Calculated properties

rev-vdW-DF2 gives an adlayer of acac on Rh(211) (1.78 nm² cell, acac: acetylacetonate) a work function (2.2 per nm²) of 4.33 eV, a mean Bader charge per adsorbate (2.2 per nm²) of -0.56 e, a work function (2.8 per nm²) of 3.84 eV, a mean Bader charge per adsorbate (2.8 per nm²) of -0.57 e, a work function (3.4 per nm²) of 3.83 eV and a mean Bader charge per adsorbate (3.4 per nm²) of -0.54 e.